Simulation summary

MPB, on r2SCAN with the gap of HSE06 run on BaB4O7 in Pmn21 finished: shortest anomalous-dispersion wavelength λ_min of a waveguide = 463 nm
HSE06 hybrid DFT run on zircon-type LuPO4 finished: computed band-gap energy = 8.00 eV; vs lab value: band gap = 8.27 eV (approximate)
r2SCAN meta-GGA run on Zr2NH2 in P-3m1 finished: computed band-gap energy = 0.00 eV
HSE06 hybrid DFT run on BeZn8As6 in Cmm2 finished: κ_ph(300 K) along a from HSE06 Boltzmann transport calculations = 1.97 W m-1 K-1, κ_lat along the b axis at 300 K from the phonon Boltzmann equation in HSE06 = 1.85 W m-1 K-1, HSE06 κ_ph(300 K) along the crystallographic c axis from the Peierls–Boltzmann equation = 1.93 W m-1 K-1, MFP below which phonons contribute 50% of κ_lat at 300 K (HSE06, BTE) = 48.6 nm, directionally averaged lattice thermal conductivity κ_L of the isotopically pure crystal at 300 K from the HSE06 phonon BTE = 1.92 W m-1 K-1, τ_4ph⁻¹/τ_tot⁻¹ for heat-carrying phonons at T = 300 K (HSE06, Boltzmann equation) = 7.4 %
r2SCAN meta-GGA run on AlSnAsO6 in P312, temperature: 300 finished: c-axis phonon thermal conductivity κ_ph at T = 300 K (Boltzmann transport equation, r²SCAN meta-GGA) = 31.54 W m-1 K-1
r2SCAN meta-GGA run on TiTaVO6 in P42nm (remark: the magnetic order is undecided) finished: magnetic moment per atom = 0.22 μB per atom
r2SCAN meta-GGA run on PtO2 in Pnma finished: magnetic moment per atom = 0.00 μB per atom
HSE06 hybrid DFT run on AlSb in P63mc finished: computed E_g (direct) = 1.77 eV; vs lab value: AlSb (cubic): smallest direct gap = 2.3 eV (4.2 K, at the Γ point)
DFT (PBEsol) run on Ba4ScSnSb2O12 in R-3m finished: magnetic moment per atom = 0.00 μB per atom
r2SCAN meta-GGA run on scheelite SrWO4(112) slab in I41/a finished: surface energy σ = 0.64 J m⁻²
r2SCAN meta-GGA run on TlCuHfS3(001) slab in Pnma finished: surface energy σ = 0.26 J m⁻²
isotropic Eliashberg theory in r2SCAN run on Sr2In in Pnma, spin-orbit: if heavy finished: T_c (isotropic Migdal–Eliashberg) = 0.1 K